First-principles data

With DFT (PBE), we obtain for HfZrO4 (Pmmn) an E_form of -3.42 eV/atom.